DFT results

Task: estimate the PBE0-D3(BJ)//ωB97X-D3(BJ) result for the gas-phase dissociative ionization e⁻ + InMe2(dmae) → InMe2 + dmae⁺ (rearranged) + 2 e⁻ (dmae: 2-dimethylaminoethoxo) (remark: not checked against measurements).
Answer: thermochemical threshold energy at 0 K 8.82 eV

Task: estimate the PBE0-D3(BJ)//ωB97X-D3(BJ) result for the gas-phase dissociative ionization e⁻ + BuPO3H2 → CH2CH2P(O)(OH)2 + C2H5⁺ + 2 e⁻ (parent molecule: butylphosphonic acid) (remark: not checked against measurements).
Answer: thermochemical threshold energy at 0 K 11.77 eV

Q: What does B2GP-PLYP-D3(BJ)//ωB97X-D3(BJ) give for the gas-phase ion-pair formation e⁻ + ZnMeI → ZnI⁻ + CH3⁺ + e⁻ (remark: not checked against measurements)?
A: The thermochemical threshold energy at 0 K is 10.48 eV.

Task: estimate the CCSD(T)//ωB97X-D3(BJ) result for the dipolar dissociation (DD) channel e⁻ + GeHF₂Cl → F⁻ + [GeHFCl]⁺ + e⁻ (gas phase) (remark: not checked against measurements).
Answer: thermochemical threshold energy at 0 K 10.62 eV

Task: estimate the ωB97M-V//ωB97X-D3(BJ) result for gas-phase dissociative attachment (e + Ta(SH)₄ → SH⁻ + Ta(SH)₃) (remark: not checked against measurements; a ground state's spin is unsure).
Answer: thermochemical threshold energy at 0 K 1.39 eV

Q: What does B2GP-PLYP-D3(BJ)//ωB97X-D3(BJ) give for the gas-phase dissociative ionization e⁻ + Mo(NtBu)Me2 → Mo(NtBu)Me + CH3⁺ + 2 e⁻ (remark: not checked against measurements)?
A: The thermochemical threshold energy at 0 K is 12.44 eV.

Q: What does PBE0-D3(BJ)//ωB97X-D3(BJ) give for the gas-phase dissociative electron attachment e⁻ + Ru(MeCp)(NH2) → Ru(MeCp)⁻ + NH2 (remark: not checked against measurements; a ground state's spin is unsure)?
A: The thermochemical threshold energy at 0 K is 3.42 eV.

Q: What does CCSD(T)//ωB97X-D3(BJ) give for gas-phase dissociative attachment (e + Ni(OH)₂ → OH⁻ + Ni(OH)) (remark: not checked against measurements; spin-contaminated)?
A: The thermochemical threshold energy at 0 K is 2.44 eV.

Task: estimate the ωB97M-V//ωB97X-D3(BJ) result for the gas-phase dissociative electron attachment e⁻ + SiMe2(SiMe3) → SiMe2 + SiMe3⁻ (remark: not checked against measurements).
Answer: thermochemical threshold energy at 0 K 1.34 eV

Q: What does r2SCAN-D4//ωB97X-D3(BJ) give for the gas-phase electron–S(O)H collision process yielding the SO⁺ fragment ion, a neutral H atom and 2 free electrons (remark: not checked against measurements)?
A: The thermochemical threshold energy at 0 K is 12.99 eV.

Q: What does r2SCAN-D4//ωB97X-D3(BJ) give for gas-phase negative ion formation via e⁻ + AsO₂Br → AsOBr + O⁻ (remark: not checked against measurements)?
A: The thermochemical threshold energy at 0 K is 1.52 eV.

Task: estimate the r2SCAN-D4//ωB97X-D3(BJ) result for the gas-phase dissociative electron attachment e⁻ + MoO2Me → MoO2⁻ + CH3 (remark: not checked against measurements).
Answer: thermochemical threshold energy at 0 K 0.93 eV

Task: estimate the B2GP-PLYP-D3(BJ)//ωB97X-D3(BJ) result for AsO₂⁻ formation by electron attachment to gas-phase AsO₂H with loss of a neutral hydrogen atom (remark: not checked against measurements).
Answer: thermochemical threshold energy at 0 K -1.12 eV

Task: estimate the ωB97M-V//ωB97X-D3(BJ) result for the gas-phase dissociative electron attachment e⁻ + Zn(CH2SiMe3)Cl → ZnCl + CH2SiMe3⁻ (remark: not checked against measurements).
Answer: thermochemical threshold energy at 0 K 2.39 eV

Q: What does PBE0-D3(BJ)//ωB97X-D3(BJ) give for the gas-phase electron-impact dissociative ionization e + Zr(NH₂)₂ → Zr(NH₂)⁺ + NH₂ + 2e (remark: not checked against measurements; a ground state's spin is unsure)?
A: The thermochemical threshold energy at 0 K is 10.21 eV.

Q: What does PBE0-D3(BJ)//ωB97X-D3(BJ) give for the gas-phase dissociative ionization e⁻ + i-C3F7CN → (CF3)2CCN⁺ + F + 2 e⁻ (parent molecule: heptafluoroisobutyronitrile)?
A: The thermochemical threshold energy at 0 K is 14.93 eV.

Task: estimate the ωB97M-V//ωB97X-D3(BJ) result for the loss of H⁻ on electron attachment to an isolated CHF=CH molecule to leave neutral C₂HF (parent molecule: 2-fluorovinyl radical) (remark: not checked against measurements).
Answer: thermochemical threshold energy at 0 K 1.28 eV

Task: estimate the B2GP-PLYP-D3(BJ)//ωB97X-D3(BJ) result for the process Ta(SiCl₃)Cl₄(g) + e⁻ → Ta(SiCl₃)Cl₃⁺(g, rearranged) + Cl(g) + 2e⁻ (remark: not checked against measurements).
Answer: thermochemical threshold energy at 0 K 11.00 eV

Q: What does B2GP-PLYP-D3(BJ)//ωB97X-D3(BJ) give for the gas-phase dissociative ionization e⁻ + tBuOH → tBu⁺ + OH + 2 e⁻ (parent molecule: tert-butanol) (remark: this method's mean absolute error is over its lab check's limit)?
A: The thermochemical threshold energy at 0 K is 10.65 eV.

Q: What does B2GP-PLYP-D3(BJ)//ωB97X-D3(BJ) give for the gas-phase dissociative electron attachment e⁻ + Ga(hfac) → Ga + hfac⁻ (hfac: hexafluoroacetylacetonato) (remark: not checked against measurements)?
A: The thermochemical threshold energy at 0 K is 0.66 eV.

Task: estimate the PBE0-D3(BJ)//ωB97X-D3(BJ) result for the gas-phase dissociative electron attachment e⁻ + MnCpF → MnF⁻ + Cp (remark: not checked against measurements).
Answer: thermochemical threshold energy at 0 K 2.15 eV

Task: estimate the B2GP-PLYP-D3(BJ)//ωB97X-D3(BJ) result for the gas-phase ion-pair formation e⁻ + ZrCl3(NHtBu) → ZrCl2(NHtBu)⁺ (rearranged) + Cl⁻ + e⁻ (remark: not checked against measurements).
Answer: thermochemical threshold energy at 0 K 8.10 eV

Q: What does B2GP-PLYP-D3(BJ)//ωB97X-D3(BJ) give for the gas-phase ion-pair formation e⁻ + i-C4H10 → iBu⁺ (rearranged) + H⁻ + e⁻ (parent molecule: isobutane) (remark: not checked against measurements)?
A: The thermochemical threshold energy at 0 K is 10.18 eV.

Task: estimate the PBE0-D3(BJ)//ωB97X-D3(BJ) result for the gas-phase ion-pair formation e⁻ + SnCl(OMe) → SnCl⁺ + OCH3⁻ + e⁻ (remark: not checked against measurements).
Answer: thermochemical threshold energy at 0 K 9.09 eV